First-principles data

Calculations on MnRu3Sn8 intermetallic in P422 with MACE-MPA-0 (machine-learned potential) (remark: doubtful: the cell and its end members may not have kept one structure) yield a MnSn2–RuSn2 mixing energy (I4/mcm endmembers as reference) of -11.14 meV/atom.
Calculations on Mn3RuSn8 in P422 with GGA-PBEsol yield a MnSn2–RuSn2 mixing energy (I4/mcm endmembers as reference) of -11.66 meV/atom, an isotropic Poisson ratio (VRH) of 0.222, a longitudinal acoustic velocity (polycrystalline average) of 4.594 km/s, a v_t (polycrystal) of 2.745 km/s and a Debye characteristic temperature from elastic data of 339.2 K.